Simulation summary

With mBEEF, we obtain for ZrAgZn2 [Fm-3m] a volume of 17 Å³/atom. Calculations on tetragonal AcSBr [No. 129] (uniaxial strain ε = -1.2% along [001]) with r²SCAN yield a mean transverse strain of 0.252 %. Calculations on monoclinic TiSi₃Ge₄ [No. 6] with HLE17 yield a density of states within about 0.2 eV of the Fermi level of 0.237 states/eV per atom. Calculations on rhombohedral TiPdS₂ [No. 166] with r²SCAN yield a density of states within about 0.2 eV of the Fermi level of 0.498 states/eV per atom, a mean Fermi velocity of 2.836 10⁵ m/s, a Drude plasma energy (mean over directions) of 2.582 eV, a Drude plasma energy (in the basal plane) of 2.412 eV, a Drude plasma energy (along c) of 2.893 eV and a resistivity times mean free path, ρλ (mean over directions) of 27.61 10⁻¹⁶ Ω m². With r²SCAN, we obtain for ScYInGa [P4mm] (on the lattice of LaYInGa) a mean distance to the nearest neighbour of 3.178 Å and a mean distance from the Sc site to its 14 nearest neighbours of 3.427 Å. With PBEsol, we obtain for rhombohedral Mn₃Co₄Zn [No. 166] a density of states within about 0.2 eV of the Fermi level of 0.785 states/eV per atom, a spin polarisation near the Fermi level of 74.81 %, a shear modulus (Hill average) of 99.33 GPa, a Young's modulus (Hill average) of 260.1 GPa, an elastic constant C11 of 405.8 GPa and an elastic constant C12 of 159.9 GPa. With PET-OMAD-S (machine-learned potential), we obtain for tetragonal CuBTe₂ [No. 122] a formation energy of 0.2 eV/atom. With AM05, we obtain for trigonal Hf₃NbCN₃ [No. 156] a calculated band gap of 0.0 eV.